First-principles data

Calculations on CdHgTe2 (No. 156) (-3% strain applied along the [11-20] axis) with r2SCAN yield a strain averaged over the two transverse directions of 0.980 %.

Calculations on MoTe4W (No. 187) with GW (G0W0 from PBE) yield a computed bandgap energy of 1.05 eV.

With PBEsol, we obtain for KTlAl2F8 (Cmmm) a density of 4.629 g/cm3, an average nearest-neighbor distance ⟨d_NN⟩ of 1.980 Å, a unit-cell edge length a of 7.178 Å, a lattice parameter b of 7.179 Å, a c lattice constant of 6.257 Å and an average distance from the Tl site to its 8 nearest neighbors of 2.873 Å.

Calculations on AgLuS2 (No. 141) (-1.6% isotropic strain within the (100) plane) with PET-OMat-S (machine-learned potential) yield a strain energy of 3.397 meV/atom and a half-trace of the in-plane stress tensor (compression negative) of -1.867 GPa.